DFT results

Co3CuAl4 [P4/mmm]; AM05 (remark: doubtful: it includes the strain energy of another functional's geometry); formation enthalpy -0.54 eV/atom